DFT-PBEsol run on hcp Zn in P6_3/mmc, no. 194 (remark: doubtful: the average over energy may be far from the value at the Fermi level itself, and can even change the other way) finished: electronic DOS in a window of about ±0.2 eV centered on the Fermi energy = 0.203 states/eV per atom
DFT (LDA) run on CdCo2Ge in Fm-3m finished: electronic DOS in a window of about ±0.2 eV centered on the Fermi energy = 0.894 states/eV per atom, Fermi velocity averaged over the Fermi surface = 2.470 10⁵ m/s, largest atomic spin magnetic moment = 0.000 μB, spin polarisation near the Fermi level = 18.97 %
DFT (LDA) run on ZnCu2Ge in Fm-3m, no. 225 finished: electronic DOS in a window of about ±0.2 eV centered on the Fermi energy = 0.316 states/eV per atom, Fermi velocity averaged over the Fermi surface = 8.700 10⁵ m/s
DFT (LDA) run on CsCl-type LiAg, +1% isotropic strain within the (110) plane finished: electronic DOS in a window of about ±0.2 eV centered on the Fermi energy = 0.294 states/eV per atom, Fermi velocity averaged over the Fermi surface = 10.14 10⁵ m/s, direction-averaged ωp = 7.877 eV, ρ0λ averaged over transport directions = 8.918 10⁻¹⁶ Ω m², strain energy = 0.573 meV atom⁻¹, average in-plane stress (σxx + σyy)/2 (tensile > 0) = 0.804 GPa
DFT-PBEsol run on B2 MgTl in Pm-3m finished: electronic DOS in a window of about ±0.2 eV centered on the Fermi energy = 0.376 states/eV per atom, Fermi velocity averaged over the Fermi surface = 13.22 10⁵ m/s, modulus of rigidity (Hill average) = 6.04 GPa, E_VRH = 17.25 GPa, elastic stiffness coefficient c11 = 43.68 GPa, elastic stiffness coefficient c12 = 37.76 GPa
DFT (LDA) run on RhCuAl2 in P4/mmm, no. 123 finished: electronic DOS in a window of about ±0.2 eV centered on the Fermi energy = 0.282 states/eV per atom, Fermi velocity averaged over the Fermi surface = 7.553 10⁵ m/s, modulus of rigidity (Hill average) = 74.76 GPa, E_VRH = 196.5 GPa, elastic stiffness coefficient c11 = 241.4 GPa, elastic stiffness coefficient c12 = 139.6 GPa
DFT (LDA) run on VP in P6_3/mmc, no. 194 finished: electronic DOS in a window of about ±0.2 eV centered on the Fermi energy = 0.975 states/eV per atom
DFT-r2SCAN run on TiTaNb2 in P4mm finished: electronic DOS in a window of about ±0.2 eV centered on the Fermi energy = 1.542 states/eV per atom, Fermi velocity averaged over the Fermi surface = 3.971 10⁵ m/s, direction-averaged ωp = 6.785 eV, Drude plasma frequency for light polarized in the basal plane = 7.119 eV, ħω_p,c = 6.063 eV, ρ0λ averaged over transport directions = 5.103 10⁻¹⁶ Ω m²